atomic oxygen on the bare Pd(111) surface, surface coverage 0.95 /nm²
functional: rev-vdW-DF2
length of the shortest adsorbate-to-surface O-Pd bond: 1.99 Å